{"formula": "Ti2W2CN", "sg": "I-4m2, No. 119", "xc": "PET-OMAD-S (machine-learned potential)", "lowest optical phonon at the zone centre (negative if imaginary) [cm⁻¹]": 127.7}
{"formula": "ScHfZr2N", "sg": "P2/m, No. 10", "case": "Ti substitutional on Zr, 1 of 12 replaced", "xc": "r²SCAN", "density of states within about 0.4 eV of the Fermi level [states/eV per atom]": 0.853}
{"formula": "IrPd3Al4", "sg": "R3, No. 146", "case": "Ga substitutional on Al (next to 6 Al, 2 Ir and 5 Pd), 1 of 16 replaced", "xc": "HSE06", "substitution energy [eV]": 0.61}
{"formula": "MgAg8In2(100) surface", "sg": "C2/m, No. 12", "case": "21.5 Å thick layer", "xc": "r²SCAN", "mean distance to the nearest neighbour [Å]": 2.873, "distance between the film's outermost nuclei [Å]": 20.84, "shortest distance between two atoms [Å]": 2.847}
{"formula": "MgCd2STe2(010) surface", "sg": "Cm, No. 8", "case": "6.6 Å thick layer", "xc": "HISS+SOC", "ionization potential [eV]": 6.27}
{"formula": "ScCoBN", "sg": "P4/nmm, No. 129", "case": "In substitutional on Sc, 1 of 8 replaced", "xc": "LDA", "remark": "doubtful: it includes the strain energy of another functional's geometry", "substitution energy [eV]": 5.34}
{"formula": "NbIr3", "sg": "Pm-3m, No. 221", "observed": "a = 3.89 Å (L1_2), density = 18.8 g/cm³ (L12)", "xc": "r²SCAN", "lattice constant a [Å]": 3.899, "density [g/cm³]": 18.75, "mean distance to the nearest neighbour [Å]": 2.757, "mean distance from Ir to its 12 nearest neighbours [Å]": 2.757}
{"formula": "Ga2NP(010) surface", "sg": "Cm, No. 8", "case": "8.8 Å thick layer", "xc": "r²SCAN-L", "electron affinity [eV]": 4.26}
{"formula": "half-Heusler TiPtGe", "sg": "F-43m", "case": "V substituting for Ge, 12.5% V", "xc": "PBEsol", "net spin moment of the cell [μB]": 1, "largest spin moment on one atom [μB]": 0.974}
{"formula": "Hf2NbC3", "sg": "I4/mmm, No. 139", "xc": "PET-OMAD-S (machine-learned potential)", "formation energy [eV/atom]": -0.91}
{"formula": "RbCdInIBr5", "sg": "P1, No. 1", "xc": "HSE06", "volume [Å³/atom]": 39.1}
{"formula": "HfTa3WC5", "sg": "I4mm, No. 107", "xc": "PET-OMat-S (machine-learned potential)", "remark": "without LO-TO splitting", "highest zone-center phonon [cm-1]": 646}
{"formula": "LaAuO", "sg": "R-3m", "xc": "SCAN+rVV10", "remark": "doubtful: it includes the strain energy of another functional's geometry", "formation energy [eV/atom]": -2.45}
{"formula": "SnGeO4", "sg": "Cmmm, No. 65", "case": "Fe substitutional on Ge, 1 of 8 replaced", "xc": "HSE06", "remark": "doubtful", "calculated widest gap near the Fermi level [eV]": 1.383}
{"formula": "IrCuB", "sg": "Fdd2", "case": "neutral Cu interstitial, 24-atom cell, from the pure elements", "xc": "PET-OMat-S (machine-learned potential)", "formation energy [eV]": 1.32}
{"formula": "L12-ordered CrPt3", "case": "Pd substitutional on Pt, 1 of 24 replaced", "xc": "r²SCAN", "substitution energy [eV]": 0.24}
{"formula": "NaMg2AlS4", "sg": "I-42m, No. 121", "xc": "r²SCAN+rVV10", "electron effective mass [m_e]": 0.29}
{"formula": "WMoSe2Te2", "sg": "P-3m1, No. 164", "case": "vanadium substitutional on W, 1 of 6 replaced", "xc": "r²SCAN+rVV10", "remark": "doubtful", "net spin moment of the cell [μB]": 0.248, "largest spin moment on one atom [μB]": 0.285}
{"formula": "MgCdSSe", "sg": "Pmn21", "case": "(110) surface, 10.8 Å film", "xc": "r²SCAN", "surface energy [J/m2]": 0.44}
{"formula": "Mg3Ga(11-20) surface", "sg": "P-6m2, No. 187", "case": "6.4 Å thick layer", "xc": "HISS", "density of states within about 0.2 eV of the Fermi level [states/eV per atom]": 0.330}
{"formula": "rhombohedral BFO", "sg": "R3c, No. 161", "case": "Pt substitutional on Bi, 1 of 8 replaced", "xc": "HSE06", "remark": "doubtful", "calculated widest gap near the Fermi level [eV]": 1.365, "calculated gap between filled and empty levels [eV]": 1.104, "net spin moment of the cell [μB]": 1, "largest spin moment on one atom [μB]": 4.127}
{"formula": "SrCa7", "sg": "Fm-3m", "case": "Zr substituting for Sr, 1 in 4", "xc": "rev-vdW-DF2", "remark": "doubtful: it includes the strain energy of another functional's geometry", "substitution energy [eV]": 1.57}
{"formula": "Sc4LiAg3Se8", "sg": "I-4, No. 82", "xc": "r²SCAN", "volume [Å³/atom]": 21.7}
{"formula": "GaB3N2P2", "sg": "Cm", "case": "neutral P vacancy (next to 2 B), 32-atom cell", "xc": "r²SCAN+SOC", "density of states within about 0.4 eV of the Fermi level [states/eV per atom]": 0.142}
{"formula": "Nb4WGe3(101) surface", "sg": "I4/mcm, No. 140", "case": "11.4 Å thick layer", "xc": "r²SCAN", "density of states within about 0.2 eV of the Fermi level [states/eV per atom]": 0.468}
{"formula": "Sb3GaSe6", "sg": "Cmc2_1, No. 36", "case": "As substitutional on Se (site 1 of 4), 1 of 24 replaced", "xc": "rVV10", "lattice constant a [Å]": 11.66, "lattice constant b [Å]": 14.37, "lattice constant c [Å]": 6.823, "mean distance from the doped site to its nearest neighbour [Å]": 2.499, "change in volume per atom [%]": 1.752}
{"formula": "Cs2K2ZnBi2", "sg": "R-3m, No. 166", "xc": "HSE06", "hole mass (harmonic mean over directions) [m_e]": 1.203}
{"formula": "ScTaGa", "sg": "P4/nmm, No. 129", "xc": "PBEsol", "density of states within about 0.4 eV of the Fermi level [states/eV per atom]": 0.705}
{"formula": "AlTiTaO6(100) surface", "sg": "P4_2nm, No. 102", "case": "9.2 Å thick layer", "xc": "TASK", "ionization potential [eV]": 8.18}
{"formula": "LuAuAl", "sg": "P31m", "case": "In substituting for Al, 1 in 9", "xc": "r²SCAN", "density of states within about 0.4 eV of the Fermi level [states/eV per atom]": 0.452}
{"formula": "Sb2SeTe2", "sg": "P2/m, No. 10", "case": "isolated sheet, 1-layer", "xc": "PET-OMAD-S+D3(BJ) (machine-learned potential)", "cleavage energy [J/m2]": 0.76}
{"formula": "CoV", "sg": "Pm-3m, No. 221", "case": "Mn substitutional on Co, 1 of 16 replaced", "xc": "PET-OMat-S (machine-learned potential)", "substitution energy [eV]": -0.28}